DFT results

HSE06 hybrid DFT predicts that a Mg-for-Si substitution in 4H-silicon carbide (P6_3mc, no. 186) (4H polytype, charge 0, spin 1, on the quasi-cubic site of Si, about Cs symmetry, nucleus: C with 4 Si at 1.88 to 1.90 Å, 2.89 Å from the atom with the most spin, mean of 2 alike) has a principal ¹³C hyperfine coupling constant of smallest magnitude of 3.97 MHz, a ¹³C hyperfine tensor eigenvalue with the second-largest absolute value of 4.07 MHz, a largest-magnitude principal value of the ¹³C hyperfine tensor of 13.6 MHz and a core polarisation term of the ¹³C isotropic HFCC of -3.41 MHz. HSE06 hybrid DFT predicts that a complex of B on a lattice site and a lattice vacancy in cubic diamond (carbon) (charge -1, spin 1, about C3v symmetry, nucleus: C with 3 C at 1.50 to 1.51 Å, with the most spin, mean of 3 alike) has a principal ¹³C hyperfine coupling constant of smallest magnitude of 103 MHz, a ¹³C hyperfine tensor eigenvalue with the second-largest absolute value of 103 MHz, a largest-magnitude principal value of the ¹³C hyperfine tensor of 190 MHz and a core polarisation term of the ¹³C isotropic HFCC of -32.3 MHz.